formula & space group & system & theory & remark & total energy with respect to the C2/m configuration with 50% unlike-atom pairs [meV atom⁻¹] \\
\hline
Hf$_3$CN$_2$ & C2/m & C2/m order with 44% unlike pairs & PET-OMat-S (machine-learned potential) & - & -2.012 \\
intermetallic HfPdAu$_6$ & C2 & - & HSE06 hybrid DFT & doubtful: it includes the strain energy of another functional's geometry & 8.053 \\
intermetallic TiNiAl$_6$ & C2 & - & HSE12s & doubtful: it includes the strain energy of another functional's geometry & -16.14 \\